First-principles data

Y2TiNbSi2 (P-4m2) | DFT-PBEsol | E_form -0.71 eV atom⁻¹
MgCd2Hg3Te6 (P3m1) | TASK | hole effective mass mh* harmonically averaged over directions 0.179 m_e